crystal & case & functional & remark & result \\
\hline
heavily germanium-doped 3C-SiC (F-43m) with 1.56% carbon-site substitution (7.6×10²⁰ cm⁻³) & periodically repeated neutral dopants, lattice constants fixed at the undoped r2SCAN values, no SOC & TASK on r2SCAN geometries & not checked against measurements; the valence band edge is ill-defined & energy shift upon doping of the lowest component of the split valence band maximum -0.172 eV; Bloch spectral weight of the lowest level of the split VBM 66 %; shift of the second-lowest VBM sublevel (doped − undoped) 0.516 eV; second-lowest-sublevel spectral weight of the split valence band edge E$_{v}$ 31 % \\
2H-WSe2 (P63/mmc) with As on 6.25% of the Se sites (2.0×10²¹ cm⁻³) & bulk layered crystal, periodic array of neutral dopants, at the undoped r2SCAN+rVV10 lattice, no spin-orbit coupling & TASK on r2SCAN+rVV10 geometries & not checked against measurements & energy shift upon doping of the lowest component of the split valence band maximum -0.728 eV; Bloch spectral weight of the lowest level of the split VBM 11 %; shift of the second-lowest VBM sublevel (doped − undoped) 0.248 eV; second-lowest-sublevel spectral weight of the split valence band edge E$_{v}$ 88 % \\
InAs (F-43m) with Ge on 1.56% of the As sites (2.8×10²⁰ cm⁻³) & periodic array of neutral dopants, at the undoped r2SCAN+rVV10 lattice, no spin-orbit coupling & r2SCAN meta-GGA & not checked against measurements & energy shift upon doping of the lowest component of the split valence band maximum -0.333 eV; Bloch spectral weight of the lowest level of the split VBM 9 %; shift of the second-lowest VBM sublevel (doped − undoped) 0.074 eV; second-lowest-sublevel spectral weight of the split valence band edge E$_{v}$ 91 % \\
Zn-doped GaN (P63mc, 6.25% of Ga sites substituted, 2.7×10²¹ cm⁻³) & periodically repeated neutral dopants, lattice constants fixed at the undoped r2SCAN values, no SOC & r2SCAN meta-GGA & not checked against measurements & doping-induced energy shift of the lowest VBM sublevel, minority spin -0.258 eV; spectral weight of the lowest-lying minority-spin level derived from the valence-band edge 30 %; change in energy with doping of the next-to-lowest level split from the top of the valence band, for minority spin 0.337 eV; spectral weight of the 2nd-lowest sublevel of the split VB edge for minority spin 67 % \\
β-Ga2O3 (C2/m) with Tl on 4.17% of the Ga sites (1.6×10²¹ cm⁻³) & periodic array of neutral dopants, site beside 6 O, at the undoped r2SCAN lattice, site symmetry m, no spin-orbit coupling & TASK on r2SCAN geometries & not checked against measurements & energy shift upon doping of the lowest component of the split valence band maximum -0.162 eV; Bloch spectral weight of the lowest level of the split VBM 19 %; shift of the second-lowest VBM sublevel (doped − undoped) 0.026 eV; second-lowest-sublevel spectral weight of the split valence band edge E$_{v}$ 72 % \\
ZnO (P63mc) with Ga on 6.25% of the Zn sites (2.6×10²¹ cm⁻³) & periodic array of neutral dopants, at the undoped r2SCAN lattice, no spin-orbit coupling & TASK on r2SCAN geometries & not checked against measurements & energy shift upon doping of the lowest component of the split valence band maximum -0.609 eV; Bloch spectral weight of the lowest level of the split VBM 9 %; shift of the second-lowest VBM sublevel (doped − undoped) -0.033 eV; second-lowest-sublevel spectral weight of the split valence band edge E$_{v}$ 80 % \\
4H-SiC (P63mc) doped with 3.8×10²⁰ cm⁻³ B (0.781% of the C sublattice) & charge-neutral periodic doping, quasicubic site bonded to 4 silicon atoms, cell fixed to the undoped r2SCAN lattice, dopant site symmetry 3m, no spin-orbit interaction & r2SCAN meta-GGA & not checked against measurements; another form is close in energy, and other methods may prefer it; its carriers are neither clearly free nor bound; the valence band edge is ill-defined & doping-induced valence-band-edge shift ΔE$_{v}$ for the lowest split component (majority spin) -0.090 eV; spectral wt. (lowest VB-edge sublevel, maj. spin) 44 %; change in energy with doping of the next-to-lowest level split from the top of the valence band, for majority spin 0.160 eV; spectral weight of the 2nd-lowest sublevel of the split VB edge for majority spin 51 % \\
heavily antimony-doped 3C-SiC (F-43m) with 0.926% carbon-site substitution (4.5×10²⁰ cm⁻³) & periodically repeated neutral dopants, lattice constants fixed at the undoped r2SCAN values, no SOC & TASK on r2SCAN geometries & not checked against measurements & energy shift upon doping of the lowest component of the split valence band maximum -0.154 eV; Bloch spectral weight of the lowest level of the split VBM 45 %; shift of the second-lowest VBM sublevel (doped − undoped) 0.172 eV; second-lowest-sublevel spectral weight of the split valence band edge E$_{v}$ 52 % \\
GaN (P63mc) with Cd on 6.25% of the Ga sites (2.7×10²¹ cm⁻³) & periodic array of neutral dopants, at the undoped r2SCAN lattice, no spin-orbit coupling & r2SCAN meta-GGA & not checked against measurements; its carriers are neither clearly free nor bound; the valence band edge is ill-defined & doping-induced energy shift of the lowest VBM sublevel, minority spin -0.175 eV; spectral weight of the lowest-lying minority-spin level derived from the valence-band edge 55 %; change in energy with doping of the next-to-lowest level split from the top of the valence band, for minority spin 0.624 eV; spectral weight of the 2nd-lowest sublevel of the split VB edge for minority spin 37 % \\
InGaZnO$_{4}$ (space group R3m) doped with 1.4×10²¹ cm⁻³ W on 11.1% of the Zn sites & non-SOC calculation, crystal with distinct Ga and Zn layers, ordered array of charge-neutral dopants, local symmetry C$_{s}$, undoped lattice constants from r2SCAN & TASK on r2SCAN geometries & not checked against measurements & doping-induced valence-band-edge shift ΔE$_{v}$ for the lowest split component (majority spin) -0.226 eV; spectral wt. (lowest VB-edge sublevel, maj. spin) 62 %; change in energy with doping of the next-to-lowest level split from the top of the valence band, for majority spin 4.792 eV; spectral weight of the 2nd-lowest sublevel of the split VB edge for majority spin 13 % \\
heavily indium-doped 3C-SiC (F-43m) with 1.56% silicon-site substitution (7.6×10²⁰ cm⁻³) & periodically repeated neutral dopants, lattice constants fixed at the undoped r2SCAN values, no SOC & LAK on r2SCAN geometries & not checked against measurements; its carriers are neither clearly free nor bound; the valence band edge is ill-defined & doping-induced energy shift of the lowest VBM sublevel, minority spin -0.158 eV; spectral weight of the lowest-lying minority-spin level derived from the valence-band edge 58 %; change in energy with doping of the next-to-lowest level split from the top of the valence band, for minority spin 0.298 eV; spectral weight of the 2nd-lowest sublevel of the split VB edge for minority spin 40 % \\
2H-MoS$_{2}$ (space group P63/mmc) doped with 2.3×10²¹ cm⁻³ nitrogen occupying 6.25% of the sulfur sites & layered bulk, periodic dopants (q = 0), undoped r2SCAN+rVV10 cell, w/o SOC & LAK on r2SCAN+rVV10 geometries & not checked against measurements; its carriers are neither clearly free nor bound; the valence band edge is ill-defined & energy shift upon doping of the lowest component of the split valence band maximum -0.455 eV; Bloch spectral weight of the lowest level of the split VBM 48 %; shift of the second-lowest VBM sublevel (doped − undoped) 0.801 eV; second-lowest-sublevel spectral weight of the split valence band edge E$_{v}$ 44 % \\
3C-SiC (F-43m) with Sn on 3.12% of the C sites (1.5×10²¹ cm⁻³) & periodic array of neutral dopants, at the undoped r2SCAN lattice, no spin-orbit coupling & HSE06 on r2SCAN geometries & not checked against measurements; the valence band edge is ill-defined & energy shift upon doping of the lowest component of the split valence band maximum -0.337 eV; Bloch spectral weight of the lowest level of the split VBM 71 %; shift of the second-lowest VBM sublevel (doped − undoped) 1.083 eV; second-lowest-sublevel spectral weight of the split valence band edge E$_{v}$ 25 % \\
InP:Bi (F-43m, N_Bi = 6.1×10²⁰ cm⁻³, 3.12% of P sites) & regular array of uncharged dopant atoms, r2SCAN+rVV10-optimized cell of the undoped host, spin-orbit effects omitted & HSE06 on r2SCAN geometries & not checked against measurements & energy shift upon doping of the lowest component of the split valence band maximum -0.590 eV; Bloch spectral weight of the lowest level of the split VBM 11 %; shift of the second-lowest VBM sublevel (doped − undoped) 0.125 eV; second-lowest-sublevel spectral weight of the split valence band edge E$_{v}$ 88 % \\
InGaZnO$_{4}$ (space group R3m) doped with 3.1×10²¹ cm⁻³ Ta on 25% of the Zn sites & non-SOC calculation, crystal with distinct Ga and Zn layers, ordered array of charge-neutral dopants, local symmetry C$_{s}$, undoped lattice constants from r2SCAN & r2SCAN meta-GGA & not checked against measurements; another form is close in energy, and other methods may prefer it; the valence band edge is ill-defined & doping-induced valence-band-edge shift ΔE$_{v}$ for the lowest split component (majority spin) -1.218 eV; spectral wt. (lowest VB-edge sublevel, maj. spin) 11 %; change in energy with doping of the next-to-lowest level split from the top of the valence band, for majority spin -1.130 eV; spectral weight of the 2nd-lowest sublevel of the split VB edge for majority spin 10 %; shift on doping of the third-lowest level into which the valence band edge splits (majority spin) -0.508 eV; spectral weight of the third-lowest level into which the valence band edge splits (majority spin) 26 % \\
Ia-3 In$_{2}$O$_{3}$ containing 1.9×10²¹ Sb atoms/cm³ in place of 6.25% of the In atoms & periodic neutral impurity centers, 6 O in the first coordination shell, pristine r2SCAN lattice vectors, non-SOC calculation & HSE06 on r2SCAN geometries & not checked against measurements & energy shift upon doping of the lowest component of the split valence band maximum -0.092 eV; Bloch spectral weight of the lowest level of the split VBM 40 %; shift of the second-lowest VBM sublevel (doped − undoped) -0.048 eV; second-lowest-sublevel spectral weight of the split valence band edge E$_{v}$ 54 % \\